Calculations on gaseous CHF2I (name: difluoroiodomethane) with CCSD(T)//ωB97X-D3(BJ) yield a vertical ionization energy of 10.17 eV and an adiabatic ionization energy of 9.91 eV.

With r2SCAN-D4//ωB97X-D3(BJ), we obtain for gaseous MoO2Cl(OEt) (name: chloro(ethoxo)dioxomolybdenum) (remark: not checked against measurements) a vertical ionization energy of 10.73 eV, a vertical electron affinity of 0.70 eV, an adiabatic electron affinity of 1.73 eV and an anion vertical detachment energy of 2.35 eV.

With PBE0-D3(BJ)//ωB97X-D3(BJ), we obtain for gaseous NFBr (name: bromofluoronitrogen) (remark: not checked against measurements) a vertical ionization energy of 10.75 eV, an adiabatic ionization energy of 10.48 eV, a vertical electron affinity of 1.16 eV, an adiabatic electron affinity (the anion is in loosely held pieces) of 1.87 eV and an anion vertical detachment energy (the anion is in loosely held pieces) of 3.30 eV.

With r2SCAN-D4//ωB97X-D3(BJ), we obtain for gaseous Ga(OH) (name: hydroxogallium) (remark: not checked against measurements) a vertical ionization energy of 9.56 eV and an adiabatic ionization energy of 9.49 eV.

Calculations on gaseous TeBr4 (name: tellurium tetrabromide) with PBE0-D3(BJ)//ωB97X-D3(BJ) (remark: not checked against measurements) yield a vertical ionization energy of 9.43 eV, an adiabatic ionization energy of 9.13 eV, a vertical electron affinity of 2.17 eV, an adiabatic electron affinity of 3.53 eV and an anion vertical detachment energy of 4.25 eV.

Calculations on gaseous SeBr4 (name: selenium tetrabromide) with r2SCAN-D4//ωB97X-D3(BJ) (remark: not checked against measurements) yield a vertical ionization energy of 9.41 eV, an adiabatic ionization energy (the cation is rearranged) of 8.64 eV, a vertical electron affinity of 2.52 eV, an adiabatic electron affinity of 3.92 eV and an anion vertical detachment energy of 4.36 eV.

Calculations on gaseous WI2 (name: tungsten diiodide) with B2GP-PLYP-D3(BJ)//ωB97X-D3(BJ) (remark: not checked against measurements) yield a vertical ionization energy of 7.59 eV, an adiabatic ionization energy of 7.53 eV and an adiabatic electron affinity of 2.24 eV.

With r2SCAN-D4//ωB97X-D3(BJ), we obtain for gaseous Bi(vinyl)2 (name: divinylbismuth) (remark: not checked against measurements) a vertical ionization energy of 7.03 eV, an adiabatic ionization energy of 7.05 eV, a vertical electron affinity of 1.12 eV, an adiabatic electron affinity of 1.25 eV and an anion vertical detachment energy of 1.23 eV.

Calculations on gaseous InBrI (name: bromoiodoindium) with PBE0-D3(BJ)//ωB97X-D3(BJ) (remark: not checked against measurements) yield a vertical ionization energy of 8.36 eV, an adiabatic ionization energy of 7.61 eV and an adiabatic electron affinity of 3.20 eV.

With PBE0-D3(BJ)//ωB97X-D3(BJ), we obtain for gaseous Sn(O)Me (name: methyloxotin) (remark: not checked against measurements) a vertical ionization energy of 8.84 eV, an adiabatic ionization energy (the cation is rearranged) of 5.40 eV, a vertical electron affinity of 1.99 eV, an adiabatic electron affinity of 2.09 eV and an anion vertical detachment energy of 2.10 eV.

With r2SCAN-D4//ωB97X-D3(BJ), we obtain for gaseous RhOBr2 (name: dibromooxorhodium) (remark: not checked against measurements) a vertical ionization energy of 9.58 eV, an adiabatic ionization energy of 9.55 eV, a vertical electron affinity of 2.57 eV, an adiabatic electron affinity of 3.23 eV and an anion vertical detachment energy of 3.72 eV.

With B2GP-PLYP-D3(BJ)//ωB97X-D3(BJ), we obtain for gaseous TeO2Cl2 (name: dichlorodioxotellurium) (remark: not checked against measurements) a vertical ionization energy of 11.87 eV, an adiabatic ionization energy of 11.18 eV, a vertical electron affinity of 2.21 eV and an anion vertical detachment energy of 5.64 eV.

Calculations on gaseous BF3(NHMe2) (name: (dimethylamine)trifluoroboron) with ωB97M-V//ωB97X-D3(BJ) (remark: not checked against measurements; unsure, as CCSD(T) disagrees) yield a vertical ionization energy of 12.11 eV.

Calculations on gaseous Zn(tBu) (name: (tert-butyl)zinc) with ωB97M-V//ωB97X-D3(BJ) (remark: not checked against measurements) yield a vertical ionization energy of 6.72 eV, an adiabatic ionization energy of 6.60 eV, a vertical electron affinity of 0.81 eV, an adiabatic electron affinity of 0.88 eV and an anion vertical detachment energy of 0.95 eV.

With B2GP-PLYP-D3(BJ)//ωB97X-D3(BJ), we obtain for gaseous TeEtCl (name: chloro(ethyl)tellurium) (remark: not checked against measurements) a vertical ionization energy of 8.21 eV, an adiabatic ionization energy of 8.17 eV, a vertical electron affinity of 0.36 eV, an adiabatic electron affinity of 1.48 eV and an anion vertical detachment energy of 2.48 eV.

With ωB97M-V//ωB97X-D3(BJ), we obtain for gaseous Si(OH)2(OMe)2 (name: dihydroxydimethoxysilane) (remark: not checked against measurements) a vertical ionization energy of 10.69 eV and an adiabatic ionization energy of 9.78 eV.

Calculations on gaseous GeH2(NH2) (name: amidodihydridogermanium) with CCSD(T)//ωB97X-D3(BJ) (remark: not checked against measurements) yield a vertical ionization energy of 7.70 eV, an adiabatic ionization energy of 6.80 eV, a vertical electron affinity of 0.67 eV, an adiabatic electron affinity of 1.41 eV and an anion vertical detachment energy of 2.21 eV.

Calculations on gaseous TiF2(NMe2)2 (name: bis(dimethylamido)difluorotitanium) with PBE0-D3(BJ)//ωB97X-D3(BJ) (remark: not checked against measurements) yield a vertical ionization energy of 8.32 eV, an adiabatic ionization energy of 7.50 eV, an adiabatic electron affinity of 0.74 eV and an anion vertical detachment energy of 1.33 eV.

With PBE0-D3(BJ)//ωB97X-D3(BJ), we obtain for gaseous Sn(OH) (name: hydroxotin) (remark: not checked against measurements) a vertical ionization energy of 6.92 eV, an adiabatic ionization energy of 6.75 eV, a vertical electron affinity of 0.80 eV, an adiabatic electron affinity of 0.90 eV and an anion vertical detachment energy of 0.96 eV.

Calculations on gaseous RuO(OH)2 (name: dihydroxooxoruthenium) with CCSD(T)//ωB97X-D3(BJ) (remark: not checked against measurements; a ground state's spin is unsure; spin-contaminated) yield a vertical ionization energy of 9.40 eV.

With ωB97M-V//ωB97X-D3(BJ), we obtain for gaseous Hf(SiCl3)Cl3 (name: trichloro(trichlorosilyl)hafnium) (remark: not checked against measurements) a vertical ionization energy of 9.92 eV, an adiabatic ionization energy (the cation is rearranged) of 8.63 eV, a vertical electron affinity of 1.58 eV, an adiabatic electron affinity of 2.02 eV and an anion vertical detachment energy of 2.62 eV.

With r2SCAN-D4//ωB97X-D3(BJ), we obtain for gaseous MoCl2(OH) (name: dichloro(hydroxo)molybdenum) (remark: not checked against measurements) a vertical ionization energy of 8.69 eV, an adiabatic ionization energy of 8.27 eV, a vertical electron affinity of 1.04 eV, an adiabatic electron affinity of 1.73 eV and an anion vertical detachment energy of 2.79 eV.

Calculations on gaseous ZnMe(NSi2H6) (name: (disilylamido)(methyl)zinc) with r2SCAN-D4//ωB97X-D3(BJ) (remark: not checked against measurements) yield a vertical ionization energy of 8.91 eV, an adiabatic ionization energy of 8.51 eV, an adiabatic electron affinity of 0.28 eV and an anion vertical detachment energy of 1.51 eV.

Calculations on gaseous VO(OiPr) (name: isopropoxooxovanadium) with PBE0-D3(BJ)//ωB97X-D3(BJ) (remark: not checked against measurements) yield a vertical ionization energy of 8.24 eV, an adiabatic ionization energy of 7.52 eV, a vertical electron affinity of 1.23 eV, an adiabatic electron affinity of 1.38 eV and an anion vertical detachment energy of 1.49 eV.